Simulation summary

Compound; Case; Functional; Remark; Interface distance d from the film's terminal cations to the electrode's first atomic layer [Å]; Buckling of the first electrode layer [Å]; net Bader charge on the half of the electrode adjacent to the interface [e/nm²]; Average Bader charge per N atom in the film's outermost N layer [e]; Largest outward offset of the film's N from its terminal cation layer [Å]
shorted parallel-plate capacitor made of (0001)-oriented WZ Al0.67Sc0.33N and (111)-oriented, titanium-terminated TiN electrodes; 8 cation planes thick, ordered alloy with zigzag chains of the rarer cation, rock-salt TiN strained to fit the film, abrupt single-domain model, with 1 N removed and 1 O added for each outermost cation at its top interface, polarized away from the top interface, at the interface that the polarization points toward; r2SCAN+rVV10; "not checked against measurements; the electrode is strained by up to 5.6%"; 2.61; 0.22; -0.07; -2.23; -0.51